Computed values

Within r²SCAN, tetragonal Al5Fe3 (space group P4/mmm) is found to have a bulk modulus B of 125 GPa.

the orthorhombic nickelous fluoride (111) surface (space group Pbcn) was studied in r2SCAN+rVV10, where its E_surf equals 0.97 J/m².

Within r2SCAN+rVV10, monoclinic Se6TaV2Zr (space group P21) is found to have an E_form of -1.15 eV per atom.

trigonal MnRh2Sc2Ti (space group P-3m1) was studied in r²SCAN, where its maximum magnetic moment on an individual atom equals 3.60 μB, its μ_0M_s equals 0.32 T, its magnitude of the spin polarisation of the Fermi-level density of states equals 30 % and its ferromagnetic stabilization energy relative to the lowest competing magnetic order equals 106 meV per magnetic atom.

Within r2SCAN+U, monoclinic Mn2O6TiW (space group P21/c) is found to have a maximum magnetic moment on an individual atom of 4.16 μB, a μ_0M_s of 0.00 T and a ferromagnetic stabilization energy relative to the lowest competing magnetic order of -59 meV per magnetic atom.

Within r2SCAN+U, V3O4 (space group P2) is found to have a magnetic moment per atom of 0.14 μB per atom.

trigonal Se5SnWZn (space group P3) was studied in r2SCAN+rVV10, where its magnetic moment per atom equals 0.00 μB per atom.

Within r²SCAN, ScAlTiO5 (space group C2/c) is found to have a ρ of 3.44 g/cm³, an energy above the convex hull of competing phases of 85 meV atom⁻¹ and an atomization energy per atom of 6.72 eV per atom.

Within r2SCAN+DMFT at 600 K with a fixed double counting, orthorhombic CN4V2 (space group Cmc21) (double counting: fixed, bands: r2scan, kelvin: 600) is found to have a minimum of the magnetic-ion character at the VBM and at the CBM (DMFT, 0 if gapless or if the gap is set by a wide band) of 0.00 %.

Within r2SCAN+rVV10, orthorhombic La2RuSi3Zn2 (space group Amm2) is found to have a ρ of 6.29 g/cm³, an atomization energy per atom of 4.72 eV per atom and a D(EF) of 0.447 per eV per atom.

Ca3SiSe5 (space group P42/mcm) was studied in r²SCAN, where its E_form equals -1.56 eV per atom.

rhombohedral Na3PbTe (space group R-3m) was studied in r2SCAN+rVV10, where its theoretical E_gap equals 0.00 eV.

trigonal Ni2S5Y2 (space group P3) was studied in r2SCAN+rVV10, where its E_form equals -1.51 eV per atom.

Within r²SCAN, the tetragonal Fe2Ni (101) surface (space group I4/mmm) is found to have an E_surf of 2.57 J/m².

BeMn2F6 (space group Ccce) was studied in r2SCAN+U, where its magnetic moment per atom equals 0.00 μB per atom.

MgNiRuO4 (space group Imma) was studied in r2SCAN+U, where its bulk modulus B equals 170 GPa.